Computed values

A surface N atom (bonded to 2 Ta, and to Si of the adsorbate; 1.2 Å above the adsorbate-free surface's top heavy atom) beside reacted SiCl2 (split into ClSi (on N and Ta) and Cl (on Ta)) on clean c-TaN(100) with a distorted structure (coverage 0.65 per nm²) was studied in r2SCAN+rVV10 (remark: the thin slab distorts; the surface is metastable, as it has a lower form; includes a rearrangement of the slab; other products may be lower), where its min. N-Ta bond distance equals 2.04 Å, its longest N-Ta bond distance equals 2.26 Å and its r(N_surf–Si_ads) equals 1.72 Å.
Within r2SCAN-D4//ωB97X-D3(BJ), the gas-phase ligand exchange MoCp2Cl2 + AlCl3 → MoCpCl3 + AlCpCl2 (remark: not checked against measurements; one step's saddle wasn't found in DFT) is found to have a H(TS) − H(separated reactants) at 298 K for triplet step 1 of 2 of 25.1 kJ/mol.
Within PBEsol ΔSCF on r2SCAN+rVV10 geometries, a surface O atom (bonded to 5 Mg, and to Al of the adsorbate; 0.3 Å above the adsorbate-free surface's top heavy atom) beside intact adsorbed AlEt3 on bare (100) face of MgO (coverage 0.71 per nm²) (remark: its lab check passed, but had no case like this) is found to have a binding energy Eb of the oxygen 1s level with respect to the vacuum level of the surface without adsorbates (calibrated to one measured line) of 534.78 eV and an O 1s binding energy shift relative to the substrate peak of 0.74 eV.
Within HSE06 (relaxed in HSE06), V_O defect in amorphous In-Mg-Zn oxide, In/Mg/Zn = 3/1/2 (Fermi level at the conduction band minimum, against ½O2) (remark: a learned potential made the glass; not checked against measurements; some of its traps are shallow in r2SCAN, and may ionise in a larger cell) is found to have a σ(E_f) over sites, q = 0 of 0.41 eV.
Within ωB97M-V//ωB97X-D3(BJ), gaseous Hf(NHMe)(NMe2)3 (name: tris(dimethylamido)(methylamido)hafnium) (remark: not checked against measurements; the ion is at best metastable) is found to have an AEA of -0.74 eV and a first VDE of the corresponding monoanion of 0.25 eV.
The recoil ejection of H from the surface of (100)-oriented Si0.5Ge0.5 (2×1 surface reconstruction, termination of 1 H/dimer atom) (kick along the outward normal to the H atom, which has 1 H-Si bond to the surface and lies 0.08 Å below the highest atom, 1.22 nm² cell at 0 K) was studied in PBEsol on r2SCAN geometries (remark: not checked against measurements), where its neutral H removal energy at frozen geometry equals 3.50 eV.
Within HISS, interstitial Ta (Ta_i) in wurtzite gallium(III) nitride (net spin 0 μB at charge +3 and 1 μB at charge +2) (remark: the same atoms are lower as another defect; such values missed their lab check) is found to have an energy released on relaxing charge state +3 from the equilibrium geometry of charge state +2 to its own of 0.71 eV, a Huang–Rhys factor on the q = +3 potential energy surface, starting from the q = +2 structure of 31, an effective mode energy in charge state +3, one-dimensional +3/+2 configuration coordinate of 19 meV, an energy released on relaxing charge state +2 from the equilibrium geometry of charge state +3 to its own of 0.69 eV, a Huang–Rhys factor on the q = +2 potential energy surface, starting from the q = +3 structure of 43 and an effective mode energy in charge state +2, one-dimensional +3/+2 configuration coordinate of 13 meV.
Within rev-vdW-DF2, an ordered monolayer of the phosphonic acid C6H2F5O3P (R-PO(OH)2 → RPO3H* + ½ H2, R = pentafluorophenyl) on bare Ru(0001) (3.97 molecules per nm², 2 per cell) (remark: this kind of calculation missed its lab check; such changes were mostly too negative) is found to have a Φ_coated − Φ_uncoated of -0.76 eV.